Al4Sb3As [P-43m], interstitial P, an ordered alloy; DD-RSH-CAM; shortest P–Al bond length, q = +1 2.26 Å; shortest P–Al bond length, q = -1 2.31 Å